Calculated properties

rev-vdW-DF2 run on antiperovskite MgCo3C (Pm-3m), Pb substituting for Mg, 1 in 8 (remark: doubtful) finished: density of electronic states g(E) within roughly 0.4 eV on either side of the Fermi level = 0.911 states/eV per atom, total spin magnetic moment of the cell = 6.546 μB
HISS run on TiRuRhIn(110) slab (F-43m), 6.6 Å thick film finished: work function = 4.22 eV
DFT-PBEsol run on Sc2CF2, sheet finished: VBM depth below vacuum = 4.98 eV
TM run on SiGe (P63mc), neutral Si vacancy (site 2 of 3), 36-atom cell (remark: doubtful) finished: total spin magnetic moment of the cell = 0.227 μB, maximum local spin moment = 0.042 μB
DFT-PBEsol run on AuSnSbTe3 (P21/m), (010) surface, 6.4 Å film finished: EA = 4.22 eV
DFT-HSE06 run on Fe2Pd6Ag, (001) film, about 8 Å thick (on the ordered crystal's own axes) finished: work function = 4.12 eV
DFT-HSE06 run on Mg2ZnSi, slab cut parallel to the (010) plane, film thickness ~8 Å, plane indexed on the ordered lattice, Ca replacing the outermost Mg atoms finished: work function = 3.08 eV
DFT-r2SCAN run on SrMgIn3 (I-4m2), (100) surface, 7.0 Å film finished: work function = 3.80 eV
DFT-PBEsol run on TaRh, slab cut parallel to the (001) plane, t_film ≈ 11 Å, surface ∥ parent {0001}_hex, Co replacing the outermost Rh finished: work function = 4.42 eV
r2SCAN+SOC run on HfTa3Nb2N6 (P3m1), neutral Nb vacancy (site 1 of 2), 48-atom cell, from the pure elements (remark: doubtful: it includes the strain energy of another functional's geometry) finished: energy of formation = 2.31 eV
evGW0@PBEsol run on ordered Cd0.75Mg0.25S (Cm) finished: calculated energy band gap = 2.35 eV
DFT-PBEsol run on Mo2Ir5Pt (Amm2) finished: density of electronic states g(E) within roughly 0.4 eV on either side of the Fermi level = 0.728 states/eV per atom
r2SCAN+rVV10 run on HfZrTi2Se8 (C2/m), freestanding sheet, 1-layer slab finished: VBM depth below vacuum = 5.61 eV
DFT-PBEsol run on Ca2Ir2Al3 (C2/m), neutral Ir on the Al site (next to 3 Al and 3 Ir), supercell of 28 atoms finished: density of electronic states g(E) within roughly 0.4 eV on either side of the Fermi level = 0.519 states/eV per atom
DFT-PBEsol run on Fe3CoNi4 (R3m), Ga-on-Ni substitution (site 4 of 4), dopant: Ga, 25% finished: density of electronic states g(E) within roughly 0.4 eV on either side of the Fermi level = 1.146 states/eV per atom, electron spin polarization in an energy window around E_F = -34.88 %, total spin magnetic moment of the cell = 10.36 μB, maximum local spin moment = 2.567 μB
PET-OMAD-S (machine-learned potential) run on InGa5AlSb7 (Cm), close pair finished: pair association energy (negative favors association) = -0.013 eV